Calculated properties

Crystal, Space group, Method, Average volume per atom [A^3/atom]
KBaSb, No. 216, DFT (PBEsol), 44.6